Calculated properties

elementary step Ta(CH$_{3}$O)$_{2}$N(ad) → Ta(CH$_{3}$O)N(ad) + CH$_{3}$O(ad) on ε-TaN(10$\bar{1}$1) terminated by N atoms
functional: rev-vdW-DF2
remark: an earlier saddle may be higher
Ta–O distance in the transition state, breaking bond: 3.20 Å
absolute value of the transition-state imaginary frequency, frozen slab: 98 1/cm
net QTAIM charge on the adsorbate in the transition state: -0.52 e
zero-point energy contribution to the forward activation barrier: -0.03 eV

Ta(CH$_{3}$O)$_{2}$(ads) → Ta(CH$_{3}$O)(ads) + CH$_{3}$O(ads) on Al$_{3}$Ta(110) with Al termination
functional: rev-vdW-DF2
remark: the saddle has no imaginary mode on a rigid slab; an earlier saddle may be higher
Ta–O distance in the transition state, breaking bond: 3.03 Å
net QTAIM charge on the adsorbate in the transition state: -1.44 e
zero-point energy contribution to the forward activation barrier: 0.00 eV

the reaction Ta(CH3O)2* → Ta(CH3O)* + CH3O* on Si-terminated TaSi2(10-12)
functional: rev-vdW-DF2
Ta–O distance in the transition state, breaking bond: 2.93 Å
absolute value of the transition-state imaginary frequency, frozen slab: 20 1/cm
net QTAIM charge on the adsorbate in the transition state: 0.00 e
zero-point energy contribution to the forward activation barrier: -0.01 eV